DFT results

[vdW-DF2] Mn-Nb-Zn compound Mn3NbZn8 (space group P3m1), at 15 GPa: D(E) averaged from about 0.4 eV below to about 0.4 eV above E_F = 0.620 states/eV per atom, DOS spin polarization near E_F = -19.96 %
[r2SCAN+D3(BJ)] NbPt4Se8Te2 (space group P3m1), +1.6% biaxial strain in the (0001) plane: D(E) averaged from about 0.4 eV below to about 0.4 eV above E_F = 0.335 states/eV per atom, strain energy per atom = 5.224 meV/atom, avg. in-plane stress (+ = tension) = 2.296 GPa
[DFT (PBEsol)] Zr-Rh-Fe-Ni compound Zr8Rh2FeNi (space group P42_12), -1.5% biaxial strain in the (001) plane: D(E) averaged from about 0.4 eV below to about 0.4 eV above E_F = 1.157 states/eV per atom, strain energy per atom = 5.856 meV/atom, avg. in-plane stress (+ = tension) = -3.687 GPa
[DFT (PBEsol)] YSb2 (space group P4/nmm): D(E) averaged from about 0.4 eV below to about 0.4 eV above E_F = 0.562 states/eV per atom, Hill shear modulus = 17.50 GPa, VRH Young's modulus = 48.38 GPa, c11 = 102.8 GPa, c12 = 68.21 GPa, c13 = 40.50 GPa
[BLYP] Ir-Cu compound IrCu11 (space group C2/m): D(E) averaged from about 0.4 eV below to about 0.4 eV above E_F = 0.386 states/eV per atom
[LDA (VWN)] niobium diselenide (space group Pa-3): D(E) averaged from about 0.4 eV below to about 0.4 eV above E_F = 1.135 states/eV per atom
[DFT-LDA] ZrTiN2 (zirconium titanium nitride) (space group C2), -4.5% biaxial strain in the (010) plane, other dimensions held: D(E) averaged from about 0.4 eV below to about 0.4 eV above E_F = 0.353 states/eV per atom
[WC] Sn2Ge2C3 (space group R3m): D(E) averaged from about 0.4 eV below to about 0.4 eV above E_F = 0.232 states/eV per atom
[DFT (PBEsol)] Fe-Co-Ga compound Fe5CoGa2 (space group Pbam): D(E) averaged from about 0.4 eV below to about 0.4 eV above E_F = 0.753 states/eV per atom, DOS spin polarization near E_F = -50.32 %, maximum local spin moment = 2.390 Bohr magnetons
[hybrid DFT (HSE06)] Cu6MgGe (copper magnesium germanide) (space group Amm2): D(E) averaged from about 0.4 eV below to about 0.4 eV above E_F = 0.218 states/eV per atom
[DFT (PBEsol)] Mn3Cr5Fe3Si5 (manganese chromium iron silicide) (space group R3m), -3% biaxial strain in the (0001) plane (remark: doubtful: the cells may be in different spin or electronic states, so their differences needn't come from the stated change): D(E) averaged from about 0.4 eV below to about 0.4 eV above E_F = 0.901 states/eV per atom
[DFT (PBEsol)] Ge3Pb4C5 (space group P3m1): D(E) averaged from about 0.4 eV below to about 0.4 eV above E_F = 0.299 states/eV per atom
[hybrid DFT (HSE06)] CoRuFe16 (space group C2/m): D(E) averaged from about 0.4 eV below to about 0.4 eV above E_F = 0.904 states/eV per atom
[optPBE-vdW] Nb7C2N5 (space group Immm), Immm order with 29% unlike pairs: D(E) averaged from about 0.4 eV below to about 0.4 eV above E_F = 0.468 states/eV per atom
[DFT (PBEsol)] Ta-Mo-Ru-Ni compound Ta2MoRu8Ni (space group P3m1): D(E) averaged from about 0.4 eV below to about 0.4 eV above E_F = 1.122 states/eV per atom
[DFT-LDA] milotaite (PdSbSe): D(E) averaged from about 0.4 eV below to about 0.4 eV above E_F = 0.421 states/eV per atom
[PBEsol+SOC] Mn-Pd compound MnPd10 (space group C2/m): D(E) averaged from about 0.4 eV below to about 0.4 eV above E_F = 1.405 states/eV per atom, maximum local spin moment = 3.787 Bohr magnetons, maximum on-site orbital magnetic moment (absolute value) = 0.018 Bohr magnetons
[LAK] Ba3Sc2O7 (barium scandium oxide) (space group I4/mmm) (remark: doubtful: the average over energy may be far from the value at the Fermi level itself, and can even change the other way): D(E) averaged from about 0.4 eV below to about 0.4 eV above E_F = 0.986 states/eV per atom
[MS0] Ni-In-Sn compound Ni9InSn2 (space group P4/mmm): D(E) averaged from about 0.4 eV below to about 0.4 eV above E_F = 0.570 states/eV per atom, DOS spin polarization near E_F = -23.92 %, maximum local spin moment = 0.507 Bohr magnetons
[hybrid DFT (HSE06)] Cu4Ge2Se3S3 (space group Pmm2), Pmm2 order with 50% unlike pairs: D(E) averaged from about 0.4 eV below to about 0.4 eV above E_F = 0.209 states/eV per atom
[SOGGA] Ag4PbGeS6 (space group Cm), at 8 GPa: D(E) averaged from about 0.4 eV below to about 0.4 eV above E_F = 0.305 states/eV per atom
[v2-sregTM] Ca4Ir4Si3Ge (space group R3): D(E) averaged from about 0.4 eV below to about 0.4 eV above E_F = 0.568 states/eV per atom
[hybrid DFT (HSE06)] Ti-Nb-W-Ru compound Ti2Nb2WRu3 (space group P4/mmm): D(E) averaged from about 0.4 eV below to about 0.4 eV above E_F = 0.514 states/eV per atom
[optB88-vdW] Mn3PtN (manganese platinum nitride) (space group P-4m2): D(E) averaged from about 0.4 eV below to about 0.4 eV above E_F = 0.826 states/eV per atom, maximum local spin moment = 2.875 Bohr magnetons
[DFT (PBEsol)] CoAu2Ni3Si6 (space group P4mm): D(E) averaged from about 0.4 eV below to about 0.4 eV above E_F = 0.360 states/eV per atom
[TASK] Hf3TiC2S2 (space group P3m1): D(E) averaged from about 0.4 eV below to about 0.4 eV above E_F = 0.221 states/eV per atom
[DFT-LDA] URuB4 (space group Cmmm) (remark: doubtful: the average over energy may be far from the value at the Fermi level itself, and can even change the other way): D(E) averaged from about 0.4 eV below to about 0.4 eV above E_F = 0.935 states/eV per atom
[optPBE-vdW] Ti-W-Mo-Co compound Ti2WMoCo8 (space group P3m1), +1.8% shear strain between [0001] and [1-100]: D(E) averaged from about 0.4 eV below to about 0.4 eV above E_F = 1.495 states/eV per atom, DOS spin polarization near E_F = -17.87 %, maximum local spin moment = 1.037 Bohr magnetons
[HSE06+D3(BJ)] Ti2Pt3S4Se6 (space group P3m1), at 4 GPa: D(E) averaged from about 0.4 eV below to about 0.4 eV above E_F = 0.190 states/eV per atom
[OFR2] CoPdO3 (cobalt palladium oxide) (space group R-3): D(E) averaged from about 0.4 eV below to about 0.4 eV above E_F = 0.646 states/eV per atom
[hybrid DFT (HSE06)] Mg-Ag-Cd compound Mg5Ag6Cd (space group Immm): D(E) averaged from about 0.4 eV below to about 0.4 eV above E_F = 0.243 states/eV per atom
[hybrid DFT (HSE06)] L12 PtNi3 (space group Pm-3m), no spin: D(E) averaged from about 0.4 eV below to about 0.4 eV above E_F = 0.950 states/eV per atom